Calculated properties

crystal & space group & case & method & result \\
\hline
BaVReO7 & P21 & - & a learned potential, on slabs that it relaxed and DFT didn't & Wulff-averaged surface energy from slabs optimized by a machine learning interatomic potential without DFT relaxation 0.49 J m-2; Wulff area fraction of the main facet family from slabs relaxed with a machine-learning potential but not with DFT 24 %; flatness of the equilibrium crystal shape from slabs relaxed with a machine-learning potential rather than DFT 1.06; equilibrium crystal shape (ECS) elongation from MLFF-relaxed slabs without DFT relaxation 1.26; sphericity of the equilibrium crystal shape from slabs relaxed with a machine-learning potential rather than DFT 0.92 \\
rhombohedral Sr3Cu2Sn2P4 & #166 & - & a learned potential, on slabs that it relaxed and DFT didn't & Wulff-averaged surface energy from slabs optimized by a machine learning interatomic potential without DFT relaxation 0.55 J m-2; Wulff area fraction of the main facet family from slabs relaxed with a machine-learning potential but not with DFT 51 %; flatness of the equilibrium crystal shape from slabs relaxed with a machine-learning potential rather than DFT 2.28; equilibrium crystal shape (ECS) elongation from MLFF-relaxed slabs without DFT relaxation 1; sphericity of the equilibrium crystal shape from slabs relaxed with a machine-learning potential rather than DFT 0.78 \\
GeSb4Se7 & C2/m & - & a learned potential, on slabs that it relaxed and DFT didn't & Wulff-averaged surface energy from slabs optimized by a machine learning interatomic potential without DFT relaxation 0.34 J m-2; Wulff area fraction of the main facet family from slabs relaxed with a machine-learning potential but not with DFT 29 %; flatness of the equilibrium crystal shape from slabs relaxed with a machine-learning potential rather than DFT 1.31; equilibrium crystal shape (ECS) elongation from MLFF-relaxed slabs without DFT relaxation 1.01; sphericity of the equilibrium crystal shape from slabs relaxed with a machine-learning potential rather than DFT 0.93 \\
Cs18Br19 & P2/m & face: (3 1 0) & a learned potential, on slabs that it relaxed and DFT didn't & Wulff-averaged surface energy from slabs optimized by a machine learning interatomic potential without DFT relaxation 0.11 J m-2; Wulff area fraction of the main facet family from slabs relaxed with a machine-learning potential but not with DFT 65 %; flatness of the equilibrium crystal shape from slabs relaxed with a machine-learning potential rather than DFT 3.72; equilibrium crystal shape (ECS) elongation from MLFF-relaxed slabs without DFT relaxation 1.03; sphericity of the equilibrium crystal shape from slabs relaxed with a machine-learning potential rather than DFT 0.68; A({310})/A_total in the Wulff construction (slabs relaxed by MLIP only, not DFT) 15 % \\
Heusler Cu2ZrAl & #225 & face: (1 0 0) & a learned potential, on slabs that it relaxed and DFT didn't & Wulff-averaged surface energy from slabs optimized by a machine learning interatomic potential without DFT relaxation 2.11 J m-2; Wulff area fraction of the main facet family from slabs relaxed with a machine-learning potential but not with DFT 27 %; flatness of the equilibrium crystal shape from slabs relaxed with a machine-learning potential rather than DFT 1; equilibrium crystal shape (ECS) elongation from MLFF-relaxed slabs without DFT relaxation 1; sphericity of the equilibrium crystal shape from slabs relaxed with a machine-learning potential rather than DFT 0.99; A({100})/A_total in the Wulff construction (slabs relaxed by MLIP only, not DFT) 8 % \\
SnTa2O6 & P-1 & - & a learned potential, on slabs that it relaxed and DFT didn't & Wulff-averaged surface energy from slabs optimized by a machine learning interatomic potential without DFT relaxation 0.24 J m-2; Wulff area fraction of the main facet family from slabs relaxed with a machine-learning potential but not with DFT 75 %; flatness of the equilibrium crystal shape from slabs relaxed with a machine-learning potential rather than DFT 5.72; equilibrium crystal shape (ECS) elongation from MLFF-relaxed slabs without DFT relaxation 1.17; sphericity of the equilibrium crystal shape from slabs relaxed with a machine-learning potential rather than DFT 0.54 \\
K2Ca4AuSnSb2 & I4/mmm & - & a learned potential, on slabs that it relaxed and DFT didn't & Wulff-averaged surface energy from slabs optimized by a machine learning interatomic potential without DFT relaxation 0.40 J m-2; Wulff area fraction of the main facet family from slabs relaxed with a machine-learning potential but not with DFT 45 %; flatness of the equilibrium crystal shape from slabs relaxed with a machine-learning potential rather than DFT 2.48; equilibrium crystal shape (ECS) elongation from MLFF-relaxed slabs without DFT relaxation 1; sphericity of the equilibrium crystal shape from slabs relaxed with a machine-learning potential rather than DFT 0.80 \\
tetragonal Ta8CoSiSb4H2 & #97 & face: (0 0 1) & a learned potential, on slabs that it relaxed and DFT didn't & Wulff-averaged surface energy from slabs optimized by a machine learning interatomic potential without DFT relaxation 1.30 J m-2; Wulff area fraction of the main facet family from slabs relaxed with a machine-learning potential but not with DFT 35 %; flatness of the equilibrium crystal shape from slabs relaxed with a machine-learning potential rather than DFT 1.27; equilibrium crystal shape (ECS) elongation from MLFF-relaxed slabs without DFT relaxation 1; sphericity of the equilibrium crystal shape from slabs relaxed with a machine-learning potential rather than DFT 0.94; A({001})/A_total in the Wulff construction (slabs relaxed by MLIP only, not DFT) 27 % \\
tetragonal Bi2Ge4O11 & #84 & - & a learned potential, on slabs that it relaxed and DFT didn't & Wulff-averaged surface energy from slabs optimized by a machine learning interatomic potential without DFT relaxation 0.54 J m-2; Wulff area fraction of the main facet family from slabs relaxed with a machine-learning potential but not with DFT 81 %; flatness of the equilibrium crystal shape from slabs relaxed with a machine-learning potential rather than DFT 1; equilibrium crystal shape (ECS) elongation from MLFF-relaxed slabs without DFT relaxation 2.07; sphericity of the equilibrium crystal shape from slabs relaxed with a machine-learning potential rather than DFT 0.76 \\
triclinic AuRh2Te4 & #2 & - & a learned potential, on slabs that it relaxed and DFT didn't & Wulff-averaged surface energy from slabs optimized by a machine learning interatomic potential without DFT relaxation 0.83 J m-2; Wulff area fraction of the main facet family from slabs relaxed with a machine-learning potential but not with DFT 21 %; flatness of the equilibrium crystal shape from slabs relaxed with a machine-learning potential rather than DFT 1.11; equilibrium crystal shape (ECS) elongation from MLFF-relaxed slabs without DFT relaxation 1.05; sphericity of the equilibrium crystal shape from slabs relaxed with a machine-learning potential rather than DFT 0.94 \\
tetragonal KBa3Sn2TaO10 & #123 & - & a learned potential, on slabs that it relaxed and DFT didn't & Wulff-averaged surface energy from slabs optimized by a machine learning interatomic potential without DFT relaxation 0.79 J m-2; Wulff area fraction of the main facet family from slabs relaxed with a machine-learning potential but not with DFT 59 %; flatness of the equilibrium crystal shape from slabs relaxed with a machine-learning potential rather than DFT 2.78; equilibrium crystal shape (ECS) elongation from MLFF-relaxed slabs without DFT relaxation 1; sphericity of the equilibrium crystal shape from slabs relaxed with a machine-learning potential rather than DFT 0.75 \\
KNi2Si2 & I4/mmm & - & a learned potential, on slabs that it relaxed and DFT didn't & Wulff-averaged surface energy from slabs optimized by a machine learning interatomic potential without DFT relaxation 0.60 J m-2; Wulff area fraction of the main facet family from slabs relaxed with a machine-learning potential but not with DFT 91 %; flatness of the equilibrium crystal shape from slabs relaxed with a machine-learning potential rather than DFT 1.6; equilibrium crystal shape (ECS) elongation from MLFF-relaxed slabs without DFT relaxation 1; sphericity of the equilibrium crystal shape from slabs relaxed with a machine-learning potential rather than DFT 0.83 \\
tetragonal K2Li4SrGe8Si16P24 & #83 & - & a learned potential, on slabs that it relaxed and DFT didn't & Wulff-averaged surface energy from slabs optimized by a machine learning interatomic potential without DFT relaxation 0.47 J m-2; Wulff area fraction of the main facet family from slabs relaxed with a machine-learning potential but not with DFT 59 %; flatness of the equilibrium crystal shape from slabs relaxed with a machine-learning potential rather than DFT 1; equilibrium crystal shape (ECS) elongation from MLFF-relaxed slabs without DFT relaxation 2.86; sphericity of the equilibrium crystal shape from slabs relaxed with a machine-learning potential rather than DFT 0.80 \\
cubic Ge3N4 & #220 & - & a learned potential, on slabs that it relaxed and DFT didn't & Wulff-averaged surface energy from slabs optimized by a machine learning interatomic potential without DFT relaxation 2.24 J m-2; Wulff area fraction of the main facet family from slabs relaxed with a machine-learning potential but not with DFT 95 %; flatness of the equilibrium crystal shape from slabs relaxed with a machine-learning potential rather than DFT 1; equilibrium crystal shape (ECS) elongation from MLFF-relaxed slabs without DFT relaxation 1; sphericity of the equilibrium crystal shape from slabs relaxed with a machine-learning potential rather than DFT 0.92 \\
Y3Ni2Si2I & P63/mmc & - & a learned potential, on slabs that it relaxed and DFT didn't & Wulff-averaged surface energy from slabs optimized by a machine learning interatomic potential without DFT relaxation 0.93 J m-2; Wulff area fraction of the main facet family from slabs relaxed with a machine-learning potential but not with DFT 53 %; flatness of the equilibrium crystal shape from slabs relaxed with a machine-learning potential rather than DFT 2.8; equilibrium crystal shape (ECS) elongation from MLFF-relaxed slabs without DFT relaxation 1; sphericity of the equilibrium crystal shape from slabs relaxed with a machine-learning potential rather than DFT 0.79 \\
pyrochlore Lu2Sn2O7 & - & - & a learned potential, on slabs that it relaxed and DFT didn't & Wulff-averaged surface energy from slabs optimized by a machine learning interatomic potential without DFT relaxation 1.60 J m-2; Wulff area fraction of the main facet family from slabs relaxed with a machine-learning potential but not with DFT 94 %; flatness of the equilibrium crystal shape from slabs relaxed with a machine-learning potential rather than DFT 1; equilibrium crystal shape (ECS) elongation from MLFF-relaxed slabs without DFT relaxation 1; sphericity of the equilibrium crystal shape from slabs relaxed with a machine-learning potential rather than DFT 0.91 \\
cubic MnCu4Sn & #216 & face: (1 0 0) & a learned potential, on slabs that it relaxed and DFT didn't & Wulff-averaged surface energy from slabs optimized by a machine learning interatomic potential without DFT relaxation 1.49 J m-2; Wulff area fraction of the main facet family from slabs relaxed with a machine-learning potential but not with DFT 29 %; flatness of the equilibrium crystal shape from slabs relaxed with a machine-learning potential rather than DFT 1; equilibrium crystal shape (ECS) elongation from MLFF-relaxed slabs without DFT relaxation 1; sphericity of the equilibrium crystal shape from slabs relaxed with a machine-learning potential rather than DFT 0.98; A({100})/A_total in the Wulff construction (slabs relaxed by MLIP only, not DFT) 11 % \\
monoclinic AgZnF4 & #14 & - & a learned potential, on slabs that it relaxed and DFT didn't & Wulff-averaged surface energy from slabs optimized by a machine learning interatomic potential without DFT relaxation 0.42 J m-2; Wulff area fraction of the main facet family from slabs relaxed with a machine-learning potential but not with DFT 44 %; flatness of the equilibrium crystal shape from slabs relaxed with a machine-learning potential rather than DFT 2; equilibrium crystal shape (ECS) elongation from MLFF-relaxed slabs without DFT relaxation 1.01; sphericity of the equilibrium crystal shape from slabs relaxed with a machine-learning potential rather than DFT 0.84 \\
tetragonal NdCoSi & #129 & - & a learned potential, on slabs that it relaxed and DFT didn't & Wulff-averaged surface energy from slabs optimized by a machine learning interatomic potential without DFT relaxation 1.26 J m-2; Wulff area fraction of the main facet family from slabs relaxed with a machine-learning potential but not with DFT 43 %; flatness of the equilibrium crystal shape from slabs relaxed with a machine-learning potential rather than DFT 1.94; equilibrium crystal shape (ECS) elongation from MLFF-relaxed slabs without DFT relaxation 1; sphericity of the equilibrium crystal shape from slabs relaxed with a machine-learning potential rather than DFT 0.86 \\
LiTaO3 & Pnna & - & a learned potential, on slabs that it relaxed and DFT didn't & Wulff-averaged surface energy from slabs optimized by a machine learning interatomic potential without DFT relaxation 1.03 J m-2; Wulff area fraction of the main facet family from slabs relaxed with a machine-learning potential but not with DFT 56 %; flatness of the equilibrium crystal shape from slabs relaxed with a machine-learning potential rather than DFT 1.04; equilibrium crystal shape (ECS) elongation from MLFF-relaxed slabs without DFT relaxation 1.15; sphericity of the equilibrium crystal shape from slabs relaxed with a machine-learning potential rather than DFT 0.92 \\
Hg9Te & R3m & - & a learned potential, on slabs that it relaxed and DFT didn't & Wulff-averaged surface energy from slabs optimized by a machine learning interatomic potential without DFT relaxation 0.39 J m-2; Wulff area fraction of the main facet family from slabs relaxed with a machine-learning potential but not with DFT 34 %; flatness of the equilibrium crystal shape from slabs relaxed with a machine-learning potential rather than DFT 1.14; equilibrium crystal shape (ECS) elongation from MLFF-relaxed slabs without DFT relaxation 1; sphericity of the equilibrium crystal shape from slabs relaxed with a machine-learning potential rather than DFT 0.94 \\
hexagonal YCuO2 & #194 & face: (1 0 12) & a learned potential, on slabs that it relaxed and DFT didn't & Wulff-averaged surface energy from slabs optimized by a machine learning interatomic potential without DFT relaxation 1.15 J m-2; Wulff area fraction of the main facet family from slabs relaxed with a machine-learning potential but not with DFT 67 %; flatness of the equilibrium crystal shape from slabs relaxed with a machine-learning potential rather than DFT 1; equilibrium crystal shape (ECS) elongation from MLFF-relaxed slabs without DFT relaxation 1.64; sphericity of the equilibrium crystal shape from slabs relaxed with a machine-learning potential rather than DFT 0.87; {1 0 12} share of the equilibrium crystal shape's surface, from slabs relaxed with a machine-learned potential rather than DFT 0.00 % \\
orthorhombic NaZn3GaSe5 & #19 & - & a learned potential, on slabs that it relaxed and DFT didn't & Wulff-averaged surface energy from slabs optimized by a machine learning interatomic potential without DFT relaxation 0.51 J m-2; Wulff area fraction of the main facet family from slabs relaxed with a machine-learning potential but not with DFT 30 %; flatness of the equilibrium crystal shape from slabs relaxed with a machine-learning potential rather than DFT 1.1; equilibrium crystal shape (ECS) elongation from MLFF-relaxed slabs without DFT relaxation 1; sphericity of the equilibrium crystal shape from slabs relaxed with a machine-learning potential rather than DFT 0.94 \\
rhombohedral Ti4GeC3 & #166 & face: (0 1 8) & a learned potential, on slabs that it relaxed and DFT didn't & Wulff-averaged surface energy from slabs optimized by a machine learning interatomic potential without DFT relaxation 2.03 J m-2; Wulff area fraction of the main facet family from slabs relaxed with a machine-learning potential but not with DFT 81 %; flatness of the equilibrium crystal shape from slabs relaxed with a machine-learning potential rather than DFT 1; equilibrium crystal shape (ECS) elongation from MLFF-relaxed slabs without DFT relaxation 1; sphericity of the equilibrium crystal shape from slabs relaxed with a machine-learning potential rather than DFT 0.84; A({018})/A_total in the Wulff construction (slabs relaxed by MLIP only, not DFT) 81 % \\
beryl (Be3Al2Si6O18) & - & - & a learned potential, on slabs that it relaxed and DFT didn't & Wulff-averaged surface energy from slabs optimized by a machine learning interatomic potential without DFT relaxation 1.93 J m-2; Wulff area fraction of the main facet family from slabs relaxed with a machine-learning potential but not with DFT 44 %; flatness of the equilibrium crystal shape from slabs relaxed with a machine-learning potential rather than DFT 1; equilibrium crystal shape (ECS) elongation from MLFF-relaxed slabs without DFT relaxation 1.1; sphericity of the equilibrium crystal shape from slabs relaxed with a machine-learning potential rather than DFT 0.94 \\
monoclinic RbInO2 & #15 & - & a learned potential, on slabs that it relaxed and DFT didn't & Wulff-averaged surface energy from slabs optimized by a machine learning interatomic potential without DFT relaxation 0.29 J m-2; Wulff area fraction of the main facet family from slabs relaxed with a machine-learning potential but not with DFT 63 %; flatness of the equilibrium crystal shape from slabs relaxed with a machine-learning potential rather than DFT 1.27; equilibrium crystal shape (ECS) elongation from MLFF-relaxed slabs without DFT relaxation 2.51; sphericity of the equilibrium crystal shape from slabs relaxed with a machine-learning potential rather than DFT 0.79 \\
BaCu2O4 & Pnma & - & a learned potential, on slabs that it relaxed and DFT didn't & Wulff-averaged surface energy from slabs optimized by a machine learning interatomic potential without DFT relaxation 0.61 J m-2; Wulff area fraction of the main facet family from slabs relaxed with a machine-learning potential but not with DFT 44 %; flatness of the equilibrium crystal shape from slabs relaxed with a machine-learning potential rather than DFT 1.14; equilibrium crystal shape (ECS) elongation from MLFF-relaxed slabs without DFT relaxation 2.39; sphericity of the equilibrium crystal shape from slabs relaxed with a machine-learning potential rather than DFT 0.75 \\
tetragonal TaSiSb & #129 & - & a learned potential, on slabs that it relaxed and DFT didn't & Wulff-averaged surface energy from slabs optimized by a machine learning interatomic potential without DFT relaxation 1.66 J m-2; Wulff area fraction of the main facet family from slabs relaxed with a machine-learning potential but not with DFT 27 %; flatness of the equilibrium crystal shape from slabs relaxed with a machine-learning potential rather than DFT 1.51; equilibrium crystal shape (ECS) elongation from MLFF-relaxed slabs without DFT relaxation 1; sphericity of the equilibrium crystal shape from slabs relaxed with a machine-learning potential rather than DFT 0.93 \\
Ti13B12 & Cmmm & - & a learned potential, on slabs that it relaxed and DFT didn't & Wulff-averaged surface energy from slabs optimized by a machine learning interatomic potential without DFT relaxation 2.42 J m-2; Wulff area fraction of the main facet family from slabs relaxed with a machine-learning potential but not with DFT 39 %; flatness of the equilibrium crystal shape from slabs relaxed with a machine-learning potential rather than DFT 1.67; equilibrium crystal shape (ECS) elongation from MLFF-relaxed slabs without DFT relaxation 1.03; sphericity of the equilibrium crystal shape from slabs relaxed with a machine-learning potential rather than DFT 0.88 \\
tetragonal Sr5Tl3H & #140 & face: (0 0 1) & a learned potential, on slabs that it relaxed and DFT didn't & Wulff-averaged surface energy from slabs optimized by a machine learning interatomic potential without DFT relaxation 0.60 J m-2; Wulff area fraction of the main facet family from slabs relaxed with a machine-learning potential but not with DFT 34 %; flatness of the equilibrium crystal shape from slabs relaxed with a machine-learning potential rather than DFT 1.11; equilibrium crystal shape (ECS) elongation from MLFF-relaxed slabs without DFT relaxation 1; sphericity of the equilibrium crystal shape from slabs relaxed with a machine-learning potential rather than DFT 0.96; A({001})/A_total in the Wulff construction (slabs relaxed by MLIP only, not DFT) 3 % \\